Ba4PtIr2O12 [C2/m] by r2SCAN (remark: the magnetic order is undecided) -> net moment 0.00 μB per atom
LaYFeVO6 [P21] by r2SCAN+U -> net moment 0.30 μB per atom
Ba3Mn4Zn4As4Te5 [P-4m2] by r2SCAN+rVV10 -> net moment 0.00 μB per atom
Ni6Pd8In [Cmmm] by r2SCAN (remark: the magnetic order is undecided) -> net moment 0.39 μB per atom
Lu2RuO6 [P2/c] by r2SCAN -> net moment 0.00 μB per atom
ThGaSi [P-6m2] by r2SCAN -> net moment 0.00 μB per atom
Ni2TaO4 [P2/m] by r2SCAN+U -> net moment 0.00 μB per atom
Ti3P-type Ta3Ge by r2SCAN -> net moment 0.00 μB per atom
Sc12Ti3Fe5Ni3Be [R3m] by r2SCAN -> net moment 0.00 μB per atom
Zn3(PO4)2 [P21/c] by r2SCAN -> net moment 0.00 μB per atom
PdS2O7 [P21/c] by vdW-DF-cx -> net moment 0.00 μB per atom
WGaSi [P6122] by r2SCAN -> net moment 0.00 μB per atom
Zn4BeO5 [P21/c] by r2SCAN -> net moment 0.00 μB per atom
Ni2MnO2(BO3) [P21/m] by r2SCAN+U -> net moment 0.00 μB per atom
Na3BO3 [P63/m] by r2SCAN -> net moment 0.00 μB per atom
CaCuNiTe3 [P1] by r2SCAN -> net moment 0.00 μB per atom